Simulation summary

| crystal | case | functional | remark | ¹⁷O quadrupolar coupling constant C_Q [MHz] | EFG tensor asymmetry |
|---|---|---|---|---|---|
| amorphous InGaZnO4 | O atom (bonded to 3 In; 3.45 Å from the defect) at an O vacancy (charge 0; the missing O was bonded to 3 In and 1 Zn; nearest metals Zn at 1.6 Å, In at 1.6 Å, In at 2.3 Å, In at 2.5 Å and Ga at 3.6 Å) | DFT (r2SCAN) | such values missed their lab check; a learned potential made the glass | 4.97 | 0.40 |